DFT results

compound & space group & case & functional & theoretical band-gap energy [eV] & lab value \\
\hline
Ca5Ga & P4/mmm, #123 & - & DFT-HSE06 & 0.0 & - \\
FeAsS & P21/c & at 4.5 GPa & TPSSh & 1.3 & FeAsS (P21/c) at ambient pressure: band gap 0.78 eV \\
La3YSe6 & P3m1, #156 & - & DD-PBE0 & 2.5 & - \\
NbRhPb & F-43m, #216 & - & revM06 & 2.8 & - \\
Al3As2Sb & P3m1 & +2% biaxial strain in the (0001) plane & DFT-HSE06 & 1.3 & - \\
Ca2Pt2Cd & Immm, #71 & - & DFT-r2SCAN & 0.0 & - \\
nickel (Ni) & Pm-3n, #223 & - & DFT-HSE06 & 0.0 & Ni (phase not stated): band gap 0 eV (a metal, no gap) \\
Na2Al2S3Se & C2, #5 & - & M06-SX & 4.7 & - \\